Simulation summary

r2SCAN gives the Σ3 (111) symmetric tilt grain boundary about the [1-10] axis in CsCl-type RuAl, with W substituting for Ru (solute coverage of 3.24 nm⁻²) a shortest W–Ru interatomic distance of 2.37 Å, a shortest W–Al interatomic distance of 2.64 Å, a net Bader charge of the W solute atom of -0.29 e and a solute-induced expansion normal to the boundary (relative to the clean boundary) of 0.09 Å.